a-In-Zn-O (cation ratio In:Zn = 5:1), O atom (bonded to 4 In; 2.93 Å from the defect) at interstitial H (charge -1; as H on metal; nearest metals Zn at 1.8 Å, In at 2.0 Å, In at 3.3 Å, In at 3.3 Å and In at 3.4 Å) by DFT (r2SCAN) (remark: not checked against measurements; a learned potential made the glass; usually not the lowest form at this charge; without the cell's charged background, about 0.2 eV higher per unit of positive charge; with the core hole its sign may differ) → O 1s binding energy shift without final-state effects, relative to the O average in the defect-free film 0.16 eV, O 1s binding energy shift without final-state effects, relative to the same atom in the absence of the defect -0.02 eV
a-Ga-Zn-O (cation ratio Ga:Zn = 2:1), O atom (bonded to 3 Ga; 3.95 Å from the defect) at interstitial H (charge -1; as H on metal; nearest metals Ga at 1.7 Å, Zn at 1.8 Å, Ga at 2.2 Å, Zn at 3.0 Å and Ga at 3.1 Å) by DFT (r2SCAN) (remark: not checked against measurements; a learned potential made the glass; usually not the lowest form at this charge; without the cell's charged background, about 0.2 eV higher per unit of positive charge; with the core hole its sign may differ) → O 1s binding energy shift without final-state effects, relative to the O average in the defect-free film 0.98 eV, O 1s binding energy shift without final-state effects, relative to the same atom in the absence of the defect -0.10 eV